First-principles data

Formula, System, Theory, Remark, Mean initial-state O 1s core-level shift (CLS) in binding energy vs. the same atoms without the defect [eV]
reduced-density amorphous InGaZnO₄ (ρ = 4.75 g cm⁻³), "19 non-hydroxyl O atoms (those within 4 Å of the defect) at an O vacancy holding two H (charge +2; as one H on metal and a hydroxyl; the missing O was bonded to 2 In and 1 Ga; nearest metals Ga at 1.7 Å, In at 2.0 Å, In at 2.4 Å, Ga at 3.3 Å and Zn at 3.8 Å)", r²SCAN, "not checked against measurements; a learned potential made the glass; without the cell's charged background, about 0.2 eV higher per unit of positive charge", 0.27